Computed values

| Formula | Space group | Functional | Result |
|---|---|---|---|
| tetragonal CoZn3Fe8O16 | P-4m2 | PBE+U | lattice constant a 6.035 Å; lattice constant c 8.538 Å |
| rhombohedral YInN2 | R-3m | PBEsol | shear modulus (Hill average) 86.08 GPa; Young's modulus (Hill average) 221.4 GPa; elastic constant C11 327.6 GPa; elastic constant C12 110.2 GPa; elastic constant C13 94.22 GPa |